Simulation summary

Formula & Symmetry & Case & Theory & Cleavage energy [J/m2] \\
\hline
CdZnCl4 & C2/m & sheet, 2 layers & PBE+D3(BJ) & 0.21 \\